When Si-doped Pbcn HfO2 (6.25 cat.% Si) (on a (001) polar-phase template at +3% epitaxial strain, in its own energetically favored orientation, one Hf30Si2O64 quasirandom configuration) is calculated with r²SCAN+rVV10 (remark: not checked against measurements), the pseudocubic short-axis length is 4.929 Å, the intermediate pseudocubic lattice constant is 5.137 Å and the longest pseudocubic lattice constant is 5.428 Å.
We ran optB88-vdW//r²SCAN+rVV10 on an inhibitor layer of phenol (bound by phenol → C6H5O* + ½ H2) on clean (0001) facet of Ru (1.57 nm² periodic slab model) (remark: r2SCAN+rVV10 missed its lab check on layers' densities and losses) and found that its reaction energy per added molecule from 0 to 0.6 per nm² is -2.52 eV, its reaction energy per added molecule from 0.6 to 1.3 per nm² is -2.52 eV, its reaction energy per added molecule from 1.3 to 1.9 per nm² is -2.50 eV, its reaction energy per added molecule from 1.9 to 2.5 per nm² is -1.56 eV and its reaction energy per added molecule from 2.5 to 3.2 per nm² is -0.10 eV.
When Hf(MeCp)2Me(OMe) adsorbed on hydroxylated monoclinic HfO2(-111), with 2.3 terminal OH and 2.3 bridging OH per nm² (molecular adsorbate, areal density 0.76 nm⁻²) is calculated with ωB97M-V//r²SCAN+rVV10 (remark: not checked against measurements), the Ead (negative values indicate attraction to the surface) is -1.71 eV.
We ran HISS on N on O's site in amorphous In-Ga-Zn oxide (In:Ga:Zn = 2:2:1) (at an O site originally bonded to In at 2.10 Å, In at 2.11 Å, In at 2.16 Å, In at 2.65 Å) (remark: a learned potential made the glass; not checked against measurements, and a related check on crystals missed; one site in one model) and found that its E_CBM - E(+1/-1) is 1.55 eV and its E(+1/-1) - E_VBM is 1.79 eV.
When a surface Si atom (bonded to 3 Co and 2 Si, and to C of the adsorbate; level with the adsorbate-free surface's top heavy atom; one of 2 alike) beside intact adsorbed thiophene on bare CoSi2(111), ending in a Si-Co-Si trilayer (coverage 0.91 per nm²) is calculated with r²SCAN+rVV10, the shortest Si–Co bond is 2.26 Å, the max. Si-Co bond distance is 2.36 Å, the smallest bond length d(Si–Si) is 2.55 Å, the longest Si–Si bond length is 2.56 Å and the Si(surface)-C(adsorbate) bond distance is 1.97 Å.
When the gas-phase dissociation Se(NMe2)(OH) → Se(OH) + NMe2 is calculated with ωB97M-V//ωB97X-D3(BJ) (remark: not checked against measurements), the bond strength (BDE, 0 K) is 2.21 eV.
When an O atom (bonded to 1 Ga and 2 Zn at 1.90 to 1.96 Å) in amorphous GaZnO_x (Ga/Zn = 1/5) (non-defective cell, melt-quench realization 2) is calculated with LAK on r²SCAN geometries (remark: such values missed their lab check; a learned potential made the glass), the ¹⁷O QCC (C_Q) is 5.50 MHz.
We ran DFT-PBEsol on tetragonal (P42/nmc) ZrO2 with Ca on 3.12% of the cation sites and compensating vacancies on 1.56% of the O sites (clamped to the polar phase's (111) plane at 0% biaxial strain, in its own lowest orientation, one quasi-random Zr31CaO63 cell) (remark: the same calculation in r2SCAN+rVV10 missed its lab check) and found that its εr^S (static, mean) is 50.3, its out-of-plane static permittivity at fixed strain, fourfold axis about 55° from the film normal is 48.1, its smallest principal static relative permittivity, strain-clamped is 21.1, its intermediate principal component of the static permittivity tensor (clamped) is 63.8 and its largest principal static dielectric constant at fixed strain is 65.9.
We ran ωB97M-V//PBE0-D3(BJ) on the gas-phase reaction cyclo[C(CH2)CHCHCHCH] → cyclo[C(CH2)CHCCHCH] + H (remark: not checked against measurements) and found that its heat of reaction, ΔH, at 298 K is 489.1 kJ mol⁻¹.
When the reaction NH2* + Hthd → thd* + NH3 (Hthd = 2,2,6,6-tetramethyl-3,5-heptanedione (enol)) on amorphous Si3N4 surface with 4.3 NH2 nm⁻² and 4.3 NH nm⁻² (2.33 nm² periodic slab model) is calculated with rev-vdW-DF2//r²SCAN+rVV10 (remark: not checked against measurements; its edge-sharing tetrahedra may be unusually reactive; one patch of a glass that a learned potential made; the slab has a lower form), the reaction energy from the separated reactants to the separated products is -0.34 eV.
When a Ga atom (neighbours O at 1.84, 1.86 and 1.86 Å; nearest metal Ga at 2.85 Å; 1.84 Å from the defect) with the most spin in its sphere at an O vacancy holding one H (charge 0; as H on metal; the missing O was bonded to 3 Ga; nearest metals Ga at 1.8 Å, Ga at 1.8 Å, Ga at 2.0 Å, Ga at 3.5 Å and Zn at 3.5 Å) in non-crystalline In–Ga–Zn oxide with [In]:[Ga]:[Zn] = 1:3:2 is calculated with DFT-r2SCAN (remark: not checked against measurements; a learned potential made the glass; it may ionize in a larger cell; this method's Ga and In couplings were 30 to 70% too small in two measured radicals; the isotropic part lacks core polarization; this form is never the stable one in HSE06), the isotropic hyperfine parameter for ⁶⁹Ga is 1508 MHz, the smallest-magnitude principal value of the ⁶⁹Ga hyperfine tensor is 1454 MHz, the principal ⁶⁹Ga hyperfine coupling constant of intermediate magnitude is 1455 MHz and the ⁶⁹Ga hyperfine principal value (largest in magnitude) is 1616 MHz.
When the gas-phase dissociation Ir(hfac)(CO)⁻ → Ir(CO)⁻ + hfac (hfac: hexafluoroacetylacetonato) is calculated with ωB97M-V//ωB97X-D3(BJ) (remark: not checked against measurements), the 0 K dissociation energy is 5.21 eV.
When a Hf atom (bonded to 5 O at 1.96 to 2.11 Å; 3.3 Å from the defect's centre; 2.1 Å into the amorphous HfO2 from the interface) at an O dangling bond (backed by one Hf) (charge +1; 2.4 Å into the amorphous HfO2 from the interface) in a stack of amorphous HfO2 on monolayer MoS2 is calculated with HSE06 on HSE06+D3(BJ) geometries (remark: one small model of the interface; atoms move off their sites), the ground-state intrinsic atomic orbital charge q_IAO of Hf is 1.58 e.
When the gas-phase dissociation SiMeBr⁻ → SiBr⁻ + CH3 is calculated with ωB97M-V//ωB97X-D3(BJ) (remark: not checked against measurements), the 0 K dissociation energy is 2.80 eV.
When the etch step *RhF + *F → RhF2(g) (the Rh is an adatom, and takes F from the terrace) on Rh(111) with 4.0×10¹⁴ F/cm² on its terrace (in-plane supercell area: 0.99 nm2) is calculated with r²SCAN+rVV10 (remark: r2SCAN+rVV10's magnetism here may be an artefact; the saddle may be that of another motion), the rhodium-fluorine distance in the transition-state geometry, for the bond that forms is 3.27 Å, the Rh–F separation at the saddle point (shortest of 3 bonds broken in the reaction) is 1.94 Å, the Rh–F separation at the saddle point (longest of 3 bonds broken in the reaction) is 3.05 Å and the lower bound for the TS imaginary mode (magnitude) is 47 cm⁻¹.
When an O atom (neighbours Ga at 1.86 Å (which has 4 O), Ga at 1.95 Å (4 O), In at 2.05 Å (5 O)) in low-density non-crystalline InGaZnO4 (mass density 4.75 g/cm³) (non-defective cell, melt-quench realization 1) is calculated with HSE06 ΔSCF on r²SCAN geometries (remark: not checked against measurements; a learned potential made the glass), the O 1s BE shift vs. mean O BE of the defect-free film is 0.66 eV.
When the gas-phase protolysis GeH4 + HI → GeH3I + H2 is calculated with transition-state theory with Eckart tunneling on r²SCAN-D4//ωB97X-D3(BJ) (remark: the same calculation in ωB97M-V missed its lab check on rates), the decadic logarithm of the reaction rate constant in cm³ per molecule per second at 100 °C in the high-pressure limit is -32.7, the decadic logarithm of the reaction rate constant in cm³ per molecule per second at 200 °C in the high-pressure limit is -28.2, the decadic logarithm of the reaction rate constant in cm³ per molecule per second at 300 °C in the high-pressure limit is -25.3 and the decadic logarithm of the reaction rate constant in cm³ per molecule per second at 400 °C in the high-pressure limit is -23.1.
When the reaction MoO2Cl2(g) + 8 SiHCl3(g) → MoSi2(s) + 3 SiCl4(g) + 2 SiCl3OH(g) + SiCl2(g) + 6 HCl(g) is calculated with ωB97M-V with measured sublimation enthalpies and rev-vdW-DF2's formation energy of the solid (remark: this method missed its lab check), the ΔH_298K for the reaction is 0.01 eV.
When Al,Ti-codoped polar orthorhombic (Pca2_1) ZrO2 with Al on 12.5% and Ti on 6.25% of the cation sites and compensating vacancies on 3.12% of the O sites (fully relaxed (zero stress), one Zr26Al4Ti2O62 SQS realization, single ferroelectric domain, Voigt axes 1 ∥ long lattice vector and 3 ∥ P counted from fluorite) is calculated with DFT-PBEsol (remark: not checked against measurements; uncertain, as one strain is very soft), the piezoelectric strain coefficient d33 is -5.2 pm/V, the piezoelectric strain coefficient d31 is -4.6 pm/V, the piezoelectric strain coefficient d32 is -0.4 pm/V, the piezoelectric strain coefficient d15 is -7.6 pm/V and the piezoelectric strain coefficient d24 is 6.0 pm/V.
When the antiphase boundary on (001) in cubic PdCu3 (No. 221) (R = 1/2[110]) is calculated with PBEsol on r²SCAN geometries (remark: the same calculation in r2SCAN missed its lab check), the fault energy per unit area is -39.2 mJ/m².
We ran LAK on r²SCAN geometries on a Zn atom (bonded to 4 O; 3.68 Å from the defect) at an O vacancy (charge +2; the missing O was bonded to 1 Ga and 3 Zn; nearest metals Zn at 2.1 Å, Ga at 2.3 Å, Zn at 2.5 Å, Zn at 2.6 Å and Zn at 3.1 Å) in amorphous In-Ga-Zn oxide (In:Ga:Zn = 1:3:6) (remark: such values missed their lab check; a learned potential made the glass; includes a lasting rearrangement of the glass) and found that its ⁶⁷Zn quadrupolar coupling constant C_Q is 37.5 MHz.
When the SiF3-OAs(OH)2 + OH⁻ reaction in water (Si–O cleavage, cluster model of arsenic-doped oxide) (3 added explicit waters, c(etchant) = 1 mol/L, along the associative path) is calculated with r²SCAN-D4/SMD//B3LYP-D4 (remark: this method missed its lab check; in ωB97M-V/SMD it lies below a neighboring minimum, so is no barrier from that side), the ΔG(TS4) vs. separated reactants (H transfer, 25 °C) is -24.9 kJ mol⁻¹ and the Gibbs energy of the fifth transition state relative to the separated reactants (Si-O breaks and H transfer, 25 °C) is -28.8 kJ/mol.
When the gas-phase reaction TaCl4(NMe2) → TaHCl4 + MeN=CH2 is calculated with r²SCAN-D4//PBE0-D3(BJ) (remark: not checked against measurements; the saddle lies below the separated products), the single-step barrier height in enthalpy at 298 K is 180.1 kJ mol⁻¹.
When Mo on Ni's site in amorphous Ni50Zr50 (mean over sites) is calculated with DFT-r2SCAN (remark: not checked against measurements; a learned potential made the glass; only 1 site gave a value; sites were chosen for an easy hop of the host's atom), the binding energy with an adjacent nickel vacancy, positive when binding is favorable is -0.10 eV and the energy barrier for hopping into an adjacent Ni vacancy is 0.58 eV.